Computed values

WC gives a neutral vacancy on the nickel sublattice in Ni₃RuSi₈ [Pm-3m] (24-atom host supercell, chemical potentials taken from the elemental phases) (remark: doubtful: it includes the strain energy of another functional's geometry) an E_f of 2.3 eV.